crystal  space group  case  method  remark  result
H_i in a-In-Ga-Zn-O (In:Ga:Zn = 1:2:1)  -  simulation cell of 171 atoms, sample ID 7, Fermi level at the conduction band bottom, energies vs. ½H$_{2}$  DD-PBE0  a learned potential made the glass; not checked against measurements; includes a lasting rearrangement of the glass  formation energy at the most stable site (charge -1, as a hydroxyl beside two trapped electrons) -0.10 eV
gas-phase ion-pair formation e⁻ + HfEt(NMe2)2 → HfEt(NMe2)⁺ (rearranged) + NMe2⁻ + e⁻  -  -  r2SCAN-D4//ωB97X-D3(BJ)  not checked against measurements  thermochemical threshold energy at 0 K 9.11 eV
GaAs (F-43m) with Si on 3.7% of the Ga sites (8.1×10²⁰ cm⁻³)  -  periodic array of neutral dopants, at the undoped r2SCAN lattice, no spin-orbit coupling  LAK on r2SCAN geometries  not checked against measurements  shift on doping of the lowest level into which the conduction band edge splits -0.185 eV; spectral weight of the lowest level into which the conduction band edge splits 73 %; shift on doping of the second-lowest level into which the conduction band edge splits 0.209 eV; spectral weight of the second-lowest level into which the conduction band edge splits 26 %
MoSi2  I4/mmm  free-standing 1.17 nm thick (001) film, 9 atomic layers, both faces Si-terminated and cut 1.29 Å above the next Mo layer, with 9.7 F atoms/nm² adsorbed in an ordered layer on the top face  RPBE on rescaled r2SCAN geometries  not checked against measurements  adsorption energy per F atom (against ½ F2, negative if bound, without zero-point energy) -4.10 eV